Simulation summary

| Compound | Symmetry | Case | Method | Remark | Result |
|---|---|---|---|---|---|
| Nb2O2IBr3 | P1, No. 1 | +3% strain along [010], no Poisson relaxation | rVV10 | - | energy relative to the unstrained cell 6.303 meV/atom; uniaxial stress, positive in tension 2.700 GPa |
| Zr-Pt-Ga compound Zr4PtGa | I422, No. 97 | - | PBEsol | - | bulk modulus 132 GPa |
| Pd5Hf | Cmmm | on the lattice of Pd5Zn | r²SCAN | without LO-TO splitting | top optical phonon 231 cm-1 |
| ordered Mg0.75Hg0.25S | P-43m, No. 215 | -1.5% [001] uniaxial strain | HSE06 | - | calculated band gap 2.85 eV |